Calculated properties

thermal ALD of Ru on Ru(10-11) from Ru(PhEt)(chd), then O2, then H2 (doses: 10 Pa for 2 s then 100 Pa for 10 s then 100 Pa for 10 s, with 5 s purges, PhEt: ethylbenzene, chd: 1,3-cyclohexadiene) was studied in a mean-field microkinetic model on r2SCAN+rVV10//rev-vdW-DF2 (worse than guessing on published processes) (remark: this model missed its lab check; the model has no sink for the precursor's carbon, so any that stays limits growth; saturation is unsure, as dense layers rebuild the surface; self-limited growth), where its net GPC (Ru, 200 °C) equals 2.4 atoms/nm², its net GPC (Ru, 300 °C) equals 2.3 atoms/nm² and its net GPC (Ru, 400 °C) equals 1.9 atoms/nm².